Calculated properties

We ran r²SCAN on a (100) film of CoPt2Ni (about 9 Å thick ({110} on the underlying tetragonal axes), with Ru for the outermost Pt) and found that its net moment is 1.31 μB/atom.
We ran SevenNet-0 (machine-learned potential) on La1 O4 Te4 Y3 [C2] and found that its volume is 21.9 Å³/atom.
When a sheet of HfVS2Te2 is calculated with r²SCAN+rVV10, the work function is 5.41 eV.
When Fe4 Sn2 U1 (100) [P42/mnm] (10.6 Å film) is calculated with PBEsol (remark: doubtful), the mean distance to the nearest neighbour is 2.286 Å, the distance between the film's outermost nuclei is 10.42 Å and the shortest distance between two atoms is 2.072 Å.
When the Pd_Sb defect (site 2 of 2) in GST124 [R3m] (1 in 8) is calculated with r²SCAN+rVV10, the lattice constant a is 4.177 Å, the lattice constant c is 42.27 Å, the mean distance from the doped site to its 6 nearest neighbours is 2.840 Å and the change in volume per atom is -3.510 %.
When a neutral Sb-on-Cu antisite in EuCuSb [P63/mmc] (24-atom cell) is calculated with HSE06, the spin polarisation near the Fermi level is 48.74 %, the net spin moment of the cell is 56.13 μB and the largest spin moment on one atom is 6.973 μB.
Measurements on IrSbSe (P213) find a = 6.184 Å (pyrite type, 298 K, ordered) and a density of 11.04 g/cm³ (pyrite type, 298 K, ordered, X-ray density). When ullmannite-type IrSbSe [P213] is calculated with HSE06, the lattice constant a is 6.189 Å, the density is 11.01 g/cm³, the mean distance to the nearest neighbour is 2.564 Å and the mean distance from Se to its 4 nearest neighbours is 2.564 Å.
When Co5 Ni3 Si4 [Pm] is calculated with LDA, the density of states within about 0.4 eV of the Fermi level is 0.844 states/eV per atom.
We ran MS2 on Ba1 Hf1 O6 Sr1 Zr1 [F-43m] (remark: doubtful: it includes the strain energy of another functional's geometry) and found that its energy of mixing from Ba2HfZrO6 and Sr2HfZrO6 in the Fm-3m structure is 3.084 meV/atom.
When Ba3 Pd1 Sr2 [Immm] is calculated with PBEsol, the energy of formation is -0.19 eV/atom.
When Sb substituting for Mg (site 1 of 2) in Mg2Cd6S3Se5 [Cm] (1 in 4) is calculated with r²SCAN (remark: doubtful: the moment doesn't fit the electron count, so bands are partly filled on this k-mesh), the theoretical gap between filled and empty levels is 0.000 eV.
When B2 uranium arsenide (110) (14.6 Å film) is calculated with PBEsol (remark: doubtful: the result may have an error that comes from the set-up or the analysis), the largest spin moment on one atom is 2.250 μB.
We ran r²SCAN on C2 Ge1 In1 Ti4 (11-20) [P-6m2] (6.2 Å film) and found that its mean distance to the nearest neighbour is 2.216 Å, its distance between the film's outermost nuclei is 4.608 Å and its shortest distance between two atoms is 1.977 Å.
We ran N12 on the (001) surface of CuWO4 [P21/c] (10.5 Å film) (remark: not the ground state) and found that its largest spin moment on one atom is 0.568 μB.
We ran PET-OMat-S (machine-learned potential) on the V_Al[0] defect (3-fold site) in Al5 Ba4 Ga1 Sr1 [P-6m2] (33-atom cell, from the pure elements) and found that its defect formation energy is 1.16 eV.
When a neutral Zn vacancy in Y2CoZn [P4/mmm] (32-atom cell, from the pure elements) is calculated with SOGGA (remark: doubtful: it includes the strain energy of another functional's geometry), the defect formation energy is 1.33 eV.
We ran PBEsol on the Sb_Te defect (site 2 of 2) in In3 La1 Te6 Y2 [C2/m] (1 in 18) and found that its substitution energy is 1.04 eV.
We ran PBEsol on the Al_Li[0] defect in Al1 Li1 Mo1 Os1 [F-43m] (32-atom cell) and found that its density of states within about 0.4 eV of the Fermi level is 0.300 states/eV per atom.
When C1 Hf2 Zn1 (11-20) [R-3m] (9.7 Å film) is calculated with SG4, the density of states within about 0.2 eV of the Fermi level is 0.659 states/eV per atom.
When Rb2 S2 Se2 Sr1 Zn2 [Cm] is calculated with r²SCAN, the mean distance from S to its nearest neighbour is 2.354 Å and the mean distance from Se to its nearest neighbour is 2.460 Å.
When Co3 Mo1 W2 (110) [Pmm2] (6.4 Å film) is calculated with SOGGA, the theoretical band gap is 0.00 eV.
We ran HSE06 on a 2D sheet of rhombohedral chromium(III) chloride [R-3] (2 layers) and found that its net moment is 0.75 μB/atom.
When the (010) surface of Cs2BaCd2O4 [C2/m] (5.9 Å film) is calculated with r²SCAN, the surface energy is 0.47 J/m2.
When B1 C5 Mo2 Si2 Ta2 [P3m1] (far pair) is calculated with PBEsol (remark: doubtful: the cells may differ in a second way, such as a distortion that only some of them made, so their differences needn't come from the stated change), the interaction energy of the pair (negative for attraction) is 0.326 eV.
When the As_Ge defect (site 2 of 2) in Ge5 S1 Y8 [I-4] (1 in 10) is calculated with HSE06, the substitution energy is -1.03 eV.
When the Si_Co defect in dicobalt boride [I4/mcm] (6.25% Si) is calculated with HSE06 (remark: doubtful: the cell isn't fully relaxed), the density of states within about 0.4 eV of the Fermi level is 0.215 states/eV per atom, the spin polarisation near the Fermi level is 7.60 %, the net spin moment of the cell is 20.06 μB and the largest spin moment on one atom is 1.772 μB.
When AgSi2Bi2As [Cc] is calculated with PET-OMAD-S (machine-learned potential), the shear modulus (Hill average) is 13.71 GPa, the Young's modulus (Hill average) is 37.36 GPa, the highest zone-centre vibration of the computed cell is 331.0 cm⁻¹, the energy of mixing from AgSi2As3 and AgSi2Bi3 in the Cc structure is 31.59 meV/atom, the Poisson's ratio (Hill average) is 0.363 and the longitudinal speed of sound in a polycrystal is 3.095 km/s.
We ran PBEsol on Ni1 Ti4 Zn1 [P4/mmm] and found that its elastic constant C33 is 151.3 GPa, its elastic constant C44 is 88.18 GPa, its Poisson's ratio (Hill average) is 0.323, its longitudinal speed of sound in a polycrystal is 5.979 km/s, its transverse speed of sound in a polycrystal is 3.060 km/s and its elastic Debye temperature is 414.8 K.
When the Sn_Li[0] defect in As1 Li1 Sn1 [R-3m] (24-atom cell) is calculated with r²SCAN, the mean outward shift of the defect site's first shell of neighbours is 0.073 Å and the largest shift of a host atom is 0.275 Å.
When Rh5 Sn1 [Cmmm] is calculated with r²SCAN, the lattice constant a is 3.873 Å, the lattice constant b is 11.65 Å, the lattice constant c is 3.892 Å, the density is 11.98 g/cm³, the mean distance to the nearest neighbour is 2.695 Å and the shortest distance between two atoms is 2.655 Å.
When the In_Mg[0] defect in Ga1 In1 Mg2 [P4/mmm] (32-atom cell) is calculated with HSE06, the density of states within about 0.4 eV of the Fermi level is 0.326 states/eV per atom.
When the (010) surface of TaO2 [P21/c] (9.6 Å film) is calculated with vdW-DF2 (remark: doubtful: it includes the strain energy of another functional's geometry), the surface energy is 1.37 J/m2.